Relaxed structures from a DFT study of In on P's site near the interface of pseudomorphic In0.5Ga0.5As on InP(001)

They can include metastable forms and reference structures, such as a clean host or a free molecule. Learned potentials proposed many of the starting structures, and made any amorphous part.

A periodic cell (As112Ga48In145P79, charge -2), relaxed in HSE06:
384
Lattice="11.8138 11.8138 0 -11.8138 11.8138 0 0 0 35.5036" pbc="T T T"
As -1.534 7.478 0.746
As 4.371 7.477 0.746
As 1.535 10.245 0.742
As -1.535 13.383 0.747
As 4.369 13.382 0.746
As -1.537 1.571 0.76
As 1.535 4.34 0.751
As -7.442 7.476 0.761
As -4.37 10.246 0.751
As 7.44 10.245 0.752
As -7.442 13.383 0.762
As -4.372 16.152 0.759
As 1.535 16.151 0.751
As 7.442 16.153 0.756
As -1.536 19.29 0.761
As 1.535 22.059 0.782
In -0.005 0.006 2.196
Ga -2.955 2.956 2.237
Ga 2.952 2.957 2.236
In -5.906 5.906 2.187
In -0.001 5.91 2.178
In 5.904 5.911 2.18
Ga -8.856 8.857 2.248
Ga -2.952 8.86 2.229
Ga 2.952 8.862 2.225
Ga 8.857 8.862 2.235
In -5.904 11.812 2.184
In 0.001 11.813 2.173
In 5.904 11.816 2.178
Ga -2.951 14.765 2.232
Ga 2.954 14.766 2.229
In 0.002 17.718 2.184
As -1.597 4.457 3.677
As 4.309 4.458 3.677
As -4.306 7.361 3.677
As 1.597 7.363 3.672
As -7.499 10.361 3.685
As -1.595 10.361 3.672
As 4.307 10.362 3.672
As 10.211 10.361 3.683
As -10.217 13.272 3.683
As -4.307 13.266 3.677
As 1.596 13.265 3.672
As 7.5 13.267 3.677
As -1.597 16.266 3.677
As 4.309 16.265 3.677
As -4.313 19.175 3.678
As 1.597 19.169 3.684
In -0.002 2.958 5.124
In -5.902 8.859 5.124
In 0.001 8.862 5.118
In 5.902 8.863 5.118
In -5.906 14.769 5.117
In 0.001 14.764 5.118
In 5.905 14.767 5.123
In -0.002 20.674 5.122
Ga -2.952 5.909 5.164
Ga 2.952 5.911 5.161
Ga -8.859 11.816 5.166
Ga -2.949 11.813 5.16
Ga 2.952 11.813 5.16
Ga 8.855 11.816 5.165
Ga -2.955 17.72 5.161
Ga 2.954 17.716 5.165
As -4.323 4.424 6.61
As 1.584 4.428 6.61
As -1.582 7.394 6.61
As 4.32 7.395 6.61
As -10.23 10.33 6.611
As -4.317 10.33 6.61
As 1.584 10.33 6.61
As 7.485 10.33 6.61
As -7.489 13.302 6.61
As -1.582 13.297 6.609
As 4.32 13.296 6.61
As 10.227 13.3 6.61
As -4.323 16.236 6.61
As 1.584 16.231 6.61
As -1.587 19.204 6.61
As 4.325 19.202 6.61
In -0.002 0.002 8.077
Ga -2.955 2.955 8.08
Ga 2.954 2.959 8.075
In -5.906 5.906 8.082
In 0.001 5.91 8.081
In 5.905 5.909 8.076
Ga -8.859 8.859 8.076
Ga -2.95 8.861 8.08
Ga 2.952 8.862 8.081
Ga 8.856 8.861 8.075
In -5.902 11.815 8.075
In 0.001 11.813 8.081
In 5.903 11.813 8.081
Ga -2.952 14.766 8.076
Ga 2.952 14.765 8.08
In -0.001 17.718 8.075
As -1.591 4.432 9.544
As 4.315 4.433 9.544
As -4.313 7.386 9.545
As 1.591 7.387 9.549
As -7.494 10.336 9.536
As -1.59 10.336 9.548
As 4.312 10.337 9.549
As 10.217 10.337 9.539
As -10.222 13.297 9.537
As -4.312 13.291 9.544
As 1.591 13.29 9.548
As 7.495 13.292 9.544
As -1.591 16.241 9.543
As 4.314 16.241 9.545
As -4.318 19.2 9.543
As 1.591 19.195 9.538
In 0.002 2.956 11.014
Ga -2.952 5.908 11.015
Ga 2.954 5.909 11.017
In -5.905 8.863 11.014
In 0 8.862 11.023
In 5.905 8.859 11.019
Ga -8.857 11.818 10.998
Ga -2.952 11.815 11.017
Ga 2.952 11.814 11.021
Ga 8.857 11.813 11.011
In -5.906 14.769 11.011
In -0.002 14.766 11.018
In 5.904 14.765 11.018
Ga -2.955 17.721 11.008
Ga 2.951 17.72 11.011
In -0.005 20.67 11.004
As -10.229 10.348 12.45
As -4.323 4.44 12.474
As 1.584 4.441 12.481
As -1.585 7.374 12.484
As 4.321 7.376 12.485
As -4.322 10.347 12.482
As 1.583 10.347 12.488
As 7.49 10.347 12.48
As -7.49 13.281 12.469
As -1.584 13.281 12.484
As 4.322 13.281 12.486
As 10.23 13.282 12.473
As -4.323 16.255 12.473
As 1.583 16.253 12.48
As -1.585 19.186 12.472
As 4.322 19.189 12.472
Ga -2.954 2.953 13.923
Ga -8.867 8.87 13.906
Ga -2.953 8.862 13.936
Ga 2.952 8.861 13.941
Ga -8.856 14.765 13.924
Ga -2.956 14.772 13.928
Ga 2.949 14.767 13.936
Ga -2.953 20.671 13.925
In -5.908 5.907 13.967
In 0.002 5.909 13.982
In -11.805 11.808 13.951
In -5.907 11.819 13.972
In -0.001 11.814 13.986
In 5.905 11.81 13.982
In -5.904 17.72 13.974
In -0.004 17.72 13.972
As -1.601 4.401 15.409
As 4.314 4.402 15.409
As -4.315 7.406 15.41
As 1.596 7.41 15.423
As -7.518 10.317 15.395
As -1.598 10.311 15.423
As 4.308 10.313 15.424
As 10.233 10.308 15.393
As -10.213 13.303 15.396
As -4.313 13.322 15.41
As 1.597 13.315 15.423
As 7.508 13.317 15.409
As -1.6 16.22 15.413
As 4.31 16.225 15.41
As -4.309 19.222 15.412
As 1.592 19.24 15.392
Ga 8.883 11.81 16.834
Ga 2.948 17.745 16.834
In -0.001 2.933 16.889
Ga -2.955 5.906 16.859
Ga 2.962 5.903 16.86
In -5.93 8.86 16.889
In 0 8.862 16.933
In 5.905 8.852 16.919
Ga -8.863 11.812 16.858
Ga -2.958 11.823 16.86
Ga 2.952 11.814 16.881
In -5.907 14.769 16.919
In -0.01 14.764 16.919
In 5.906 14.766 16.91
Ga -2.955 17.72 16.863
In 0.001 20.675 16.914
As -4.374 4.522 18.338
As 1.54 4.489 18.303
As -1.546 7.283 18.338
As 4.365 7.291 18.344
As -10.279 10.43 18.344
As -4.41 10.438 18.301
As 7.478 10.425 18.302
As -7.447 13.196 18.341
As -1.534 13.19 18.346
As 4.378 13.207 18.342
As 10.281 13.194 18.333
As -4.371 16.337 18.347
As 1.527 16.374 18.301
As -1.535 19.107 18.341
As 4.365 19.108 18.334
As 1.535 10.429 18.358
In -2.952 2.95 19.901
In 2.955 2.957 19.905
In 0.01 5.867 19.91
In -8.86 8.859 19.908
In -2.997 8.873 19.86
In 2.951 8.858 19.936
In 8.855 8.858 19.905
In 5.952 11.804 19.908
In -2.95 14.763 19.909
In 2.939 14.813 19.86
In 5.901 17.722 19.948
In -0.002 0.002 19.954
In 5.903 5.91 19.956
In -5.906 11.817 19.952
In -0.001 11.809 19.985
In -0.003 17.716 19.952
P 1.448 7.348 21.347
P -1.533 10.293 21.344
P 4.501 10.329 21.335
P 1.484 13.377 21.335
P 1.469 1.501 21.403
P -1.475 4.405 21.389
P -4.441 7.402 21.388
P 7.376 7.409 21.401
P -7.376 10.315 21.403
P -4.437 13.308 21.401
P 7.381 13.316 21.391
P -7.384 16.224 21.401
P -1.467 16.221 21.401
P 4.438 16.225 21.39
P 1.471 19.216 21.402
P -1.474 22.131 21.402
In -0.054 8.813 22.849
In 3 11.861 22.789
In -0.003 2.966 22.9
In -2.972 5.89 22.863
In 2.948 5.934 22.863
In -5.896 8.858 22.9
In 5.88 8.862 22.899
In -8.858 11.817 22.863
In -2.929 11.81 22.863
In 8.848 11.816 22.863
In 0.001 14.74 22.9
In -5.905 14.771 22.891
In 5.922 14.783 22.904
In -2.957 17.717 22.854
In 2.955 17.708 22.863
In -0.004 20.671 22.899
P -1.53 7.33 24.342
In 1.485 10.353 24.344
P 4.464 13.324 24.337
P -4.426 16.252 24.347
P -4.426 4.438 24.36
P 1.48 4.445 24.354
P 4.468 7.332 24.367
P -10.333 10.344 24.353
P -4.419 10.344 24.354
P 7.379 10.344 24.353
P -7.387 13.286 24.355
P -1.528 13.326 24.368
P 10.328 13.287 24.353
P 1.481 16.242 24.353
P -1.485 19.188 24.354
P 4.427 19.188 24.352
In -0.004 0.004 25.826
In -2.957 2.957 25.835
In 2.954 2.966 25.826
In -5.906 5.904 25.836
In 0.003 5.934 25.829
In -8.858 8.857 25.825
In -2.929 8.864 25.829
In 8.847 8.858 25.824
In -5.896 11.816 25.826
In 5.878 11.81 25.827
In 2.948 14.738 25.826
In -2.971 14.784 25.824
In -5.891 17.704 25.825
In -0.003 17.708 25.825
In 2.999 8.819 25.879
In -0.047 11.86 25.883
P 1.476 1.479 27.302
P -1.471 4.431 27.305
P -4.433 7.389 27.305
P -7.382 10.339 27.302
P 10.335 10.336 27.302
P -4.436 13.294 27.316
P 7.381 13.285 27.304
P -7.38 16.241 27.316
P -1.48 16.247 27.316
P 4.424 16.243 27.303
P -4.429 19.194 27.316
P 1.473 19.195 27.302
P 1.494 7.33 27.361
P 4.489 10.319 27.365
P -1.534 10.356 27.363
P 1.455 13.348 27.364
In -0.001 8.861 28.745
In 2.953 11.815 28.747
In -0.002 2.955 28.776
In -2.952 5.91 28.77
In 2.943 5.871 28.815
In -5.907 8.859 28.777
In 5.946 8.871 28.816
In -8.861 11.815 28.773
In -2.993 11.806 28.817
In 8.858 11.816 28.776
In -5.912 14.764 28.779
In 0.009 14.807 28.816
In 5.904 14.765 28.769
In -2.95 17.725 28.779
In 2.954 17.719 28.776
In -0.002 20.674 28.772
P 1.481 10.331 30.24
P 7.388 16.237 30.25
P -1.479 1.481 30.256
P 1.476 4.389 30.291
P -7.394 7.394 30.257
P -1.482 7.392 30.252
P 4.435 7.381 30.259
P -4.462 10.325 30.292
P 7.425 10.336 30.293
P -7.395 13.294 30.263
P -1.493 13.309 30.26
P 4.424 13.298 30.253
P -4.426 16.237 30.258
P 1.487 16.274 30.293
P -1.478 19.21 30.263
P 1.481 22.144 30.253
In 0.001 -0.001 31.707
In -2.955 2.955 31.736
In -5.907 5.907 31.699
In -0.008 5.906 31.7
In -8.863 8.863 31.745
In -2.955 8.854 31.738
In 2.953 8.861 31.72
In -5.929 11.813 31.728
In 0 11.814 31.684
In 5.908 11.822 31.7
In -2.956 14.77 31.746
In 2.96 14.769 31.738
In -5.906 17.72 31.709
In 0.001 17.743 31.728
In -8.863 14.748 31.764
In -2.933 20.676 31.765
P -1.474 4.449 33.205
P 4.438 4.447 33.209
P -4.44 7.36 33.205
P 1.472 7.363 33.193
P -7.393 10.356 33.224
P -1.471 10.361 33.193
P 4.436 10.358 33.193
P 10.358 10.363 33.224
P -10.347 13.255 33.223
P -4.443 13.271 33.209
P 1.469 13.269 33.194
P 7.38 13.273 33.205
P -1.474 16.272 33.21
P 4.439 16.269 33.206
P -4.431 19.174 33.21
P 1.473 19.191 33.224
In 0 8.861 34.636
In 5.905 8.864 34.642
In 0.002 14.766 34.642
In 5.909 14.771 34.649
In -0.004 2.954 34.652
In -2.956 5.905 34.695
In 2.95 5.909 34.689
In -5.908 8.857 34.653
In -8.868 11.808 34.72
In -2.952 11.812 34.689
In 2.952 11.814 34.682
In 8.86 11.818 34.699
In -5.908 14.767 34.657
In -2.954 17.721 34.705
In 2.957 17.722 34.7
In 0.007 20.682 34.673
